Simulation summary

Formula; Case; Theory; Remark; Result
N vacancy close to the SiO2/GaN interface for the two polar orientations of GaN; 5.9 Å into the GaN from interface 2, the N face, (000-1), of GaN against SiO2, total charge +1, reaction: the N vacancy + H2 → 2 H on its cations; HISS; "one path at one site in one model; the H2 is bound to the site; not checked against measurements"; "forward activation energy 0.15 eV; energy of the transition state relative to the final state 2.20 eV; reaction energy -2.06 eV"
a Ge dangling bond (backed by three O) near the interface of GeO2 on Ge(001); 3.7 Å into the amorphous GeO2 from interface 2, total charge 0, reaction: Ge• + H2O → Ge-OH + H; HISS; "one path at one site in one model; the released atom ends up bonded, not free; the reactants have a lower arrangement; not checked against measurements"; "forward activation energy 1.74 eV; reaction energy 0.01 eV"